Calculated properties

With HSE06, we obtain for the complex formed by a substitutional C impurity at the N site and a substitutional Ge impurity at the Al site in wurtzite aluminum nitride (charge +1, spin 1/2, about Cs symmetry, nucleus: Al with 4 N at 1.88 to 1.93 Å, 4.81 Å from the atom with the most spin) a ²⁷Al quadrupolar coupling constant of 4.69 MHz, a η_EFG of 0.04, a Voronoi spin population of the atom of 0.005 electrons, a p-orbital spin population in the atom's PAW sphere of 0.003 electrons and a Nd↑ − Nd↓ in the atom's PAW sphere of 0.001 electrons.
Calculations on an O atom (neighbours Ga at 1.84 Å (which has 4 O), Ga at 1.92 Å (5 O), In at 2.09 Å (3 O); 3.46 Å from the defect) at an O vacancy holding one H (charge 0; as H on metal; the missing O was bonded to 2 In and 1 Ga; nearest metals In at 1.7 Å, Ga at 2.0 Å, In at 2.2 Å, Zn at 3.8 Å and In at 3.9 Å) in a-InGaZnO (In:Ga:Zn = 2:1:1) with r²SCAN (remark: not checked against measurements; a learned potential made the glass; it may ionize in a larger cell; this form is never the stable one in HSE06) yield a contact hyperfine parameter for O-17 of -38.0 MHz, a smallest-magnitude ¹⁷O A-tensor principal component of -28.5 MHz, a ¹⁷O HFC tensor principal value of intermediate magnitude of -28.6 MHz and a largest-magnitude principal value of the ¹⁷O hyperfine tensor of -56.9 MHz.